First-principles data

Q: What does GFN1-xTB (tight binding) give for an In atom occupying a Sn lattice site in SnGe11 (#8) (1-in-4 replacement)?
A: The DOS within ~0.4 eV of E_F is 0.118 states/eV per atom.

Q: What does GW (G0W0 from r²SCAN) give for alpha-nickel molybdate?
A: The calculated largest energy gap near the Fermi level is 3.754 eV and the calculated gap between the highest occupied and lowest unoccupied levels is 3.754 eV.
In the lab, NiMoO4 (C2/m) shows an optical gap of 2.81 eV (powder, UV-Vis diffuse reflectance).

Q: What does r²SCAN+SOC give for the (100) surface of USi2 (I41/amd) (3.8 Å film)?
A: The DOS within ~0.2 eV of E_F is 2.683 states/eV per atom.

Q: What does r²SCAN+rVV10 give for a (010) slab of Ge3O4 (#55) (12.5 Å thick film)?
A: The ionization potential (IP) is 5.95 eV.

Task: estimate the DFT-r2SCAN result for a (100) slab of Ga2Mo2Hf (approximately 10 Å thick, indexed in the unit cell of the ordered structure).
Answer: DOS within ~0.2 eV of E_F 0.652 states/eV per atom

Task: estimate the DFT-PBEsol result for a (110) slab of Pd4Nb5As4 (#87) (14.8 Å thick film).
Answer: DOS within ~0.2 eV of E_F 0.487 states/eV per atom

Task: estimate the DFT-r2SCAN result for a (10-11) film of RuRh (about 9 Å thick ({20-21} on the underlying hexagonal axes), with Co for the outermost Rh).
Answer: electron work function 4.59 eV

Q: What does DFT-r2SCAN give for Cu substituting for Co in Y2CoPtC (P4/mmm) (1 in 6)?
A: The DOS within ~0.4 eV of E_F is 0.455 states/eV per atom.

Task: estimate the DFT-HSE06 result for a (100) slab of Al5Ni2Ti (#139) (3.9 Å thick film).
Answer: calculated E_g 0.00 eV

Q: What does DFT-PBEsol give for the neutral Mo vacancy (site 2 of 3) in Mo7W (#166) (32-site supercell, μ_Mo at the Mo-rich limit)?
A: The ΔE_f is 2.99 eV.

Task: estimate the r²SCAN+rVV10 result for a (101) slab of In3Y6O2 (#139) (4.6 Å thick film).
Answer: electron work function 2.74 eV

Q: What does DFT-PBEsol give for Nb substituting for Zr in Ba2ZrTiO6 (Fm-3m) (1 in 4) (remark: doubtful)?
A: The total spin moment m_s of the cell is 0.329 μB and the maximum local spin moment is 0.089 μB.

Task: estimate the DFT-PBEsol result for a (110) slab of In3PdSc4 (#123) (11.6 Å thick film).
Answer: DOS within ~0.2 eV of E_F 0.841 states/eV per atom

Task: estimate the HSE06+D3(BJ) result for HfVSnS6 (Cm).
Answer: maximum local spin moment 1.091 μB

Q: What does DFT (LDA) give for neutral antisite Sn on the Nb sublattice in SnFeNbLi (#216) (supercell size: 32 atoms) (remark: doubtful: the moment doesn't fit the electron count, so bands are partly filled on this k-mesh)?
A: The total spin moment m_s of the cell is 0.554 μB and the maximum local spin moment is 0.121 μB.

Task: estimate the r²SCAN+rVV10+SOC result for Bi substituting for Ge in Ti4Co7Ge6 (Im-3m) (1 in 12).
Answer: DOS within ~0.4 eV of E_F 0.774 states/eV per atom

Task: estimate the BEEF-vdW result for Bi substituting for Te (site 3 of 3) in Mg4Zn4S5Te3 (P3m1) (1 in 9) (remark: doubtful: the moment doesn't fit the electron count, so bands are partly filled on this k-mesh).
Answer: total spin moment m_s of the cell 0.714 μB and maximum local spin moment 0.201 μB

Q: What does PET-OMat-S (machine-learned potential) give for CdPb2S2Se (#139)?
A: The formation energy from the elements is -0.52 eV atom⁻¹.

Q: What does DFT-r2SCAN give for a (100) slab of Ag4Ti (#87) (9.6 Å thick film)?
A: The specific surface energy is 1.63 J/m^2.

Task: estimate the DFT-HSE06 result for a (11-20) slab of Pd2TeSe6 (#162) (6.7 Å thick film).
Answer: electron affinity (EA) 4.68 eV

Q: What does DFT (LDA) give for AlZn2Cu (#59)?
A: The DOS within ~0.2 eV of E_F is 0.202 states/eV per atom.

Task: estimate the DFT-HSE06 result for a (10-10) slab of Zn2Ag3La (#194) (3.9 Å thick film).
Answer: calculated E_g 0.00 eV

Task: estimate the r²SCAN-L result for neutral antisite Hf on the Ti sublattice in TiHfS2Se2 (#12) (relative to the pure elements, supercell of 36 atoms) (remark: doubtful: it includes the strain energy of another functional's geometry).
Answer: ΔE_f -0.69 eV

Task: estimate the DFT-HSE06 result for a (100) slab of rubidium copper trifluoride (#140) (5.9 Å thick film) (remark: doubtful: it includes the strain energy of another functional's geometry).
Answer: specific surface energy 0.22 J/m^2

Q: What does DFT-PBEsol give for a (100) slab of ScLa2Mg5 (#139) (10.0 Å thick film) (remark: doubtful: the cells may differ in a second way, such as a distortion that only some of them made, so their differences needn't come from the stated change)?
A: The specific surface energy is 0.89 J/m^2.

Task: estimate the PBEsol+DMFT result for SrMnTeO6 (P312).
Answer: largest local d moment surviving at long times in the paramagnet 2.973 μB and max. d-shell μ_inst 3.174 μB

Q: What does DFT-PBEsol give for Sr2AuN (R-3m) (remark: without LO-TO splitting)?
A: The maximum zone-center phonon frequency (no LO-TO splitting) is 365 cm-1.

Task: estimate the DFT-PBEsol result for a Ga atom occupying an Au lattice site (14-fold site) in Au8Ni4Ca (#12) (1-in-16 replacement).
Answer: DOS within ~0.4 eV of E_F 0.740 states/eV per atom

Q: What does DFT-PBEsol give for a (001) slab of VMg4O5 (#87) (8.5 Å thick film) (remark: not the ground state)?
A: The maximum local spin moment is 2.261 μB.

Task: estimate the r²SCAN+D3(BJ) result for WNbTa2S8 (#187).
Answer: DOS within ~0.4 eV of E_F 0.483 states/eV per atom

Q: What does DFT-r2SCAN give for the (100) surface of NiAu2In (I4/mmm) (4.0 Å film)?
A: The average nearest-neighbor distance ⟨d_NN⟩ is 2.600 angstrom, the separation of the film's two opposite outermost atomic planes is 3.431 angstrom and the minimum interatomic distance is 2.591 angstrom.

Task: estimate the r²SCAN+SOC result for a (100) slab of Ag8Au3 (#12) (4.4 Å thick film) (remark: doubtful).
Answer: DOS within ~0.2 eV of E_F 0.304 states/eV per atom